Simulation summary

Zn3Cr4O6F6 [I-43m] / PBE+U / largest spin moment on one atom 3.060 μB
BiI3-type vanadium(III) bromide / rev-vdW-DF2 / largest spin moment on one atom 1.914 μB